monoclinic Fe$_2$Co$_3$Pt$_2$ (C2/m) by DFT-r2SCAN (remark: doubtful: it relaxed to a cell whose proportions differ from the given one's by over 8%) => K$_0$ 203 GPa